Simulation summary

Sc$_{2}$C(01$\bar{1}$1) [P$\bar{3}$m1] on a ZrSiS(001) [P4/nmm] substrate; r2SCAN+rVV10; ideal work of separation 1.39 J m⁻²; shortest interatomic distance across the interface 2.47 Å; Φ(Sc$_{2}$C) − Φ(ZrSiS) -1.64 eV